Calculated properties

## gas-phase dissociative ionization e⁻ + InH(NMe2)2 → InH(NMe2) + NMe2⁺ + 2 e⁻
B2GP-PLYP-D3(BJ)//ωB97X-D3(BJ) results
remark: not checked against measurements; a ground state's spin is unsure; the ion is taken intact, though it has a lower isomer
thermochemical threshold at 0 K: 11.32 eV

## electron-attachment-induced dissociation of gaseous BCl into Cl⁻ and a neutral boron atom
r2SCAN-D4//ωB97X-D3(BJ) results
remark: not checked against measurements
thermochemical threshold at 0 K: 1.68 eV

## the gas-phase dissociative electron attachment e⁻ + CH3CF=CH2 → CH2CFCH2 + H⁻, parent molecule: 2-fluoropropene
B2GP-PLYP-D3(BJ)//ωB97X-D3(BJ) results
remark: not checked against measurements
thermochemical threshold at 0 K: 3.23 eV

## gas-phase electron-impact dissociative ionization e + MoF$_{2}$Cl → MoF$_{2}$⁺ + Cl + 2e
B2GP-PLYP-D3(BJ)//ωB97X-D3(BJ) results
remark: not checked against measurements
thermochemical threshold at 0 K: 12.91 eV